Calculated properties

When gaseous Ti(OiPr) (name: isopropoxotitanium) is calculated with G0W0@ωB97X-D3(BJ)//ωB97X-D3(BJ) (remark: not checked against measurements; a ground state's spin is unsure), the negative of the energy of occupied level 7 relative to vacuum, counted from the highest, degenerate levels grouped is 14.6 eV, the negative of the energy of occupied level 8 relative to vacuum, counted from the highest, degenerate levels grouped is 15.2 eV, the negative of the energy of occupied level 9 relative to vacuum, counted from the highest, degenerate levels grouped is 15.9 eV, the negative of the energy of occupied level 10 relative to vacuum, counted from the highest, degenerate levels grouped is 19.0 eV, the negative of the energy of occupied level 11 relative to vacuum, counted from the highest, degenerate levels grouped is 22.3 eV and the negative of the energy of occupied level 12 relative to vacuum, counted from the highest, degenerate levels grouped is 24.1 eV.
When acetylacetone (enol) adsorbed on α-quartz SiO2(10-10) with 7.6 vicinal silanols per nm² (intact molecule, surface coverage 0.76 nm^-2) is calculated with ωB97M-V//r2SCAN+rVV10 (remark: the same calculation in r2SCAN+rVV10 missed its lab check), the adsorption energy (negative if bound) is -0.83 eV.
When H interstitial in the interfacial region of amorphous Al<sub>2</sub>O<sub>3</sub> on the (-201) surface of β-Ga<sub>2</sub>O<sub>3</sub> (d = 4.7 Å from interface 1 into a-Al<sub>2</sub>O<sub>3</sub>, bonding: 1 O (q = +1), 2 Al (q = -1)) is calculated with DFT-HSE06 (remark: one site in one model; shallow levels aren't counted; its depth differs with its charge), the stable charge across the gap of β-Ga2O3 is 1 e.
When the reaction C2H5* + O* → CH3CH* + OH* on Ir(100) is calculated with r2SCAN+rVV10//rev-vdW-DF2 (remark: not checked against measurements), the energy change of the surface reaction, each species adsorbed on its own is -0.62 eV.
We ran DD-r2SCAN on an yttrium substitutional in cubic diamond (carbon) (spin state with total moment 1 μB for defect charge 0 and 0 μB for defect charge -1) and found that its mass-weighted lattice relaxation ΔQ between the 0 and -1 charge states is 2.96 amu^½ Å and its largest single-atom relaxation between charge states 0 and -1 is 0.29 Å.
We ran HSE06 (relaxed in HSE06) on self-trapped holes (a peroxide at charge +2) in amorphous Ga-Zn oxide (Ga:Zn = 1:1) (on atoms within a few Å of an O site at the top of the valence band, originally bonded to Ga at 1.99 Å, Zn at 2.00 Å, Zn at 2.04 Å, Ga at 2.05 Å) (remark: a learned potential made the glass; not checked against measurements, and a related check on crystals missed; one site in one model) and found that its effective correlation energy U is -0.98 eV.
We ran DFT-r2SCAN on polar orthorhombic ZrO<sub>2</sub> (space group Pca2_1) with 3.12% of the cations replaced by Ga and 3.12% by V (zero external stress, one special quasi-random Zr<sub>30</sub>GaVO<sub>64</sub> cell, domain-wall-free switching with interchange of the spacer and polar layers) (remark: the same calculation in r2SCAN+rVV10 missed its lab check; real films switch at far lower fields) and found that its homogeneous-switching coercive field from the path's steepest slope, forward is 5.7 MV/cm and its homogeneous-switching coercive field from the path's steepest slope, backward is 5.9 MV/cm.
When the rearranged defect that replaces one Al with Cl in AlAu [P2<sub>1</sub>/m, no. 11] (angle between the a and c axes of 92°) is calculated with RPBE (remark: not checked against measurements), the ΔE<sub>f</sub> relative to substitutional Cl on the Al sublattice, at the 2e Al site with its closest neighbour Au at 2.61 Å is -0.15 eV and the ΔE<sub>f</sub> relative to substitutional Cl on the Al sublattice, at the 2e Al site with its closest neighbour Au at 2.59 Å is -0.28 eV.
We ran spin-polarized r2SCAN+rVV10 on geometries relaxed without spin on tetragonal (P4mm) PbTiO<sub>3</sub>(001) sandwiched between short-circuited Cr(001) electrodes (16 cation planes thick, ending in TiO2 below and PbO above, bcc Cr strained to fit the film, abrupt single-domain model, at the bottom electrode) (remark: the same calculation in r2SCAN+rVV10 missed its lab check; carriers spilled into the film in r2SCAN+rVV10, so barriers and fields reflect a pinned band edge, not the interface; sensitive to the k-mesh; includes any change in the interface's bonding) and found that its n-type SBH difference between polarization states (away from minus toward the electrode) is 0.53 eV.
We ran HSE06 on r2SCAN geometries on a Ga atom (bonded to 4 O; 3.00 Å from the defect) at interstitial H (charge -1; as a hydroxyl; nearest metals Ga at 2.6 Å, Ga at 2.6 Å, Ga at 2.7 Å, Ga at 2.8 Å and Ga at 3.0 Å) in In-Ga-O in the amorphous phase (In:Ga at. ratio 1:5) (remark: such values missed their lab check; a learned potential made the glass; metals trap two of the electrons, and in HSE06 such forms are almost never as stable as charge +1; includes a lasting rearrangement of the glass) and found that its nuclear quadrupole coupling constant C_Q of ⁷¹Ga is 14.8 MHz.
When Pt(C(CH<sub>2</sub>)CHCHCHCH)(CH<sub>3</sub>)<sub>3</sub> (with cyclic C(CH<sub>2</sub>)CHCHCHCH) adsorbed on the Pt(111) slab is calculated with RPBE//rev-vdW-DF2 (remark: the same calculation in rev-vdW-DF2 missed its lab check; an adsorbate's ring lies on the surface, and has nearly left its metal), the formation energy (reference species: Pt(s), CH<sub>4</sub>(g), H<sub>2</sub>(g)) is 11.06 eV.
When the elementary step Si<sub>2</sub>H<sub>6</sub>_ad → 2 SiH<sub>3</sub>_ad on Ru(0001) with a Cl precoverage of 5.9 × 10¹⁴ atoms/cm² (1.02 nm² of surface per periodic cell) is calculated with harmonic transition-state theory on optB88-vdW//rev-vdW-DF2 (remark: the same calculation in rev-vdW-DF2 missed its lab check on clean surfaces' barriers; an adsorbate has partly split; it may split as it lands; the barrier may be too low, as DFT didn't follow the whole path), the log₁₀ of the forward rate constant k<sub>f</sub> (s⁻¹) at 200 °C is 8.0, the log₁₀ of the forward rate constant k<sub>f</sub> (s⁻¹) at 300 °C is 8.8 and the log₁₀ of the forward rate constant k<sub>f</sub> (s⁻¹) at 400 °C is 9.4.